Within GW (G₀W₀@PBE), Ga₄Ca₂SrO₉ (space group R32) (same cell size and shape as SrCa₂In₄O₉) is found to have a calculated lowest direct bandgap of 2.321 eV.
Within hybrid DFT (HSE06), Be2Zn5S7 (space group R3m) is found to have a calculated lowest direct bandgap of 3.701 eV and a hole effective mass (harmonic mean over directions) of 0.549 m0.
Within rev-vdW-DF2, ordered TiS₀.₈Se₁.₂ (space group C2/m) (same cell size and shape as Hf₅S₄Se₆) (remark: doubtful: the gap is so narrow that the bands may be crossed or inverted) is found to have a calculated lowest direct bandgap of 0.146 eV.
Within hybrid DFT (HSE06), BS (space group Fmm2) is found to have a calculated lowest direct bandgap of 4.205 eV and a median photon energy hν for optical transitions of 8.254 eV.
Sr2BiPO6 (space group Cmc21) (on the lattice of Ca2BiPO6) was studied in hybrid DFT (HSE06), where its calculated lowest direct bandgap equals 4.526 eV.
Within HSE12s, Hg₃ZnSTe₃ (space group Pmm2) is found to have a calculated lowest direct bandgap of 0.332 eV.
CuScLu₂O₆ (space group P1̄) was studied in WC, where its calculated lowest direct bandgap equals 0.761 eV.
Within DFT (r2SCAN), In₂Ge₂O₇ (space group C2/m) (pressure: 9 GPa) is found to have a calculated lowest direct bandgap of 3.101 eV. In the lab, In2Ge2O7 (C2/m) at ambient pressure shows a band gap of 4.43 eV.